First-principles data

The (001) surface of Bi2OS2 [P4/nmm] (ending in S over Bi, from the bulk band edges) was studied in HSE06, where its electron affinity equals 4.14 eV.
The (111) surface of Zn3Zr3C [Fd-3m] (top layer 3 Zn, then 3 Zr) was studied in r2SCAN, where its work function equals 3.97 eV.
Within r2SCAN with HSE06 band edges, a missing Zn atom (v(Zn)) in SnZn2SiP4 [I-4] (site 2c at 0 0.5 0.25, in the growth that favours it most) (remark: further charges may be stable) is found to have a formation energy with Fermi level in mid gap of 1.74 eV.
The (100) surface of Zr2YF11 [Ibam] (top layer F (out of ZrF), then 2 F, Zr (out of ZrF) and 2 F) was studied in r2SCAN, where its filled surface states above valence top equals 0.89 eV and its tensile surface stress averaged over directions equals -0.7 N/m.
The (01-120) surface of In4CdP4Se [R3m] (top layer In4CdP4Se, then In4CdP4Se) was studied in r2SCAN+rVV10, where its mean surface energy equals 0.77 J/m² and its mean tensile surface stress averaged over directions equals 0.4 N/m.
Within r2SCAN, the (010) surface of Cu2ZnGeSe2S2 [Fmm2] (ending in ZnGeS2 over Cu2Se2 and, on the other side, ending in Cu2Se2 over ZnGeS2) is found to have a mean surface energy of 0.52 J/m² and a mean tensile surface stress averaged over directions of 0.9 N/m.
Within r2SCAN with HSE06 band edges, substitutional Co on the Mg site (Co(Mg)) in CdMgSi2P4 [I-4] is found to have an emission width at 300 K (hole capture at charge -1) of 0.25 eV.
Within r2SCAN with HSE06 band edges, N on O's site in Li2O [Fm-3m] is found to have an emission width at 300 K (electron capture at charge 0) of 0.71 eV.